TlAlPAs in R3m, #160
functional: PET-OMAD-S (machine-learned potential)
remark: without LO-TO splitting
highest optical phonon frequency at Γ: 402 cm^-1